crystal & symmetry & method & hole effective mass at 18° from the c* axis [m0] & hole eff. mass (12° from [1−10]) [m0] \\
\hline
C16H13N3 & P-1 & r2SCAN+rVV10 & 14 & 31 \\